Compound	Space group	System	Functional	Result	measured
Al3AsSb2	I-4m2	-2.4% biaxial strain in the (001) plane	r2SCAN meta-GGA	lattice parameter along the a axis 4.154 angstrom; length of lattice vector c 18.43 angstrom; theoretical density 4.171 g/cm^3; mean nearest-neighbour distance 2.562 angstrom; shortest Sb nearest-neighbour distance 2.629 angstrom; distance from Sb to its farthest first-shell neighbor 2.631 angstrom	-
ZrTiTa4Mo6	C2/m	at 2.5 GPa	r2SCAN meta-GGA	lattice parameter along the a axis 9.066 angstrom; b 6.411 angstrom; length of lattice vector c 7.208 angstrom; theoretical density 12.02 g/cm^3; mean nearest-neighbour distance 2.765 angstrom; shortest Ta nearest-neighbour distance 2.759 angstrom	-
In6PSb5	C222	at 0.5 GPa	r2SCAN meta-GGA	lattice parameter along the a axis 6.424 angstrom; b 19.24 angstrom; length of lattice vector c 6.426 angstrom; theoretical density 5.555 g/cm^3; mean nearest-neighbour distance 2.725 angstrom; shortest In nearest-neighbour distance 2.604 angstrom	-
Ti2PdN	R-3m	-	r2SCAN meta-GGA	lattice parameter along the a axis 2.957 angstrom; length of lattice vector c 20.11 angstrom; theoretical density 7.072 g/cm^3; mean nearest-neighbour distance 2.245 angstrom	-
Hf2ZrGa3Al6	Fmmm	at 6 GPa	r2SCAN meta-GGA	lattice parameter along the a axis 5.422 angstrom; b 8.890 angstrom; length of lattice vector c 16.28 angstrom; theoretical density 6.933 g/cm^3; mean nearest-neighbour distance 2.708 angstrom; shortest Al nearest-neighbour distance 2.708 angstrom	-
CdZn3SeTe3	R3m	-	r2SCAN meta-GGA	lattice parameter along the a axis 4.328 angstrom; length of lattice vector c 42.35 angstrom; theoretical density 5.585 g/cm^3; mean nearest-neighbour distance 2.599 angstrom; shortest Zn nearest-neighbour distance 2.452 angstrom; distance from Zn to its farthest first-shell neighbor 2.651 angstrom	-
ditantalum pentoxide	Pmmn	+1.6% (100) biaxial strain	r2SCAN meta-GGA	lattice parameter along the a axis 3.790 angstrom; b 13.21 angstrom; length of lattice vector c 3.938 angstrom; theoretical density 7.441 g/cm^3; mean nearest-neighbour distance 1.890 angstrom; distance from O to its farthest first-shell neighbor 2.240 angstrom	unstrained Ta2O5 (phase not stated): density 8.02 g/cm³
Zr4Au3In	P4/mmm	-	DFT (PBEsol)	lattice parameter along the a axis 4.304 angstrom; length of lattice vector c 8.381 angstrom; theoretical density 11.45 g/cm^3; mean nearest-neighbour distance 2.980 angstrom	-